Crystal	System	Functional	Remark	Result
I_Si defect in the terminating Si plane of the C54 TiSi2(111) surface	axes a < b < c, I relaxes off the site	rev-vdW-DF2	the clean surface is partly reconstructed	height h of I above the top atoms of the bare surface 0.88 Å; off-site displacement of I 1.22 Å; I–Ti nearest-neighbour distance 2.94 Å; I–Si nearest-neighbour distance 3.29 Å; net charge on iodine (Bader partitioning) -0.50 e; maximum displacement of the host atoms 0.23 Å
I in place of one Ru atom 0.7 Å below the Ru(10-10) surface	I relaxes off the site	rev-vdW-DF2	-	height h of I above the top atoms of the bare surface 1.19 Å; off-site displacement of I 1.87 Å; I–Ru nearest-neighbour distance 2.81 Å; net charge on iodine (Bader partitioning) -0.13 e; maximum displacement of the host atoms 0.05 Å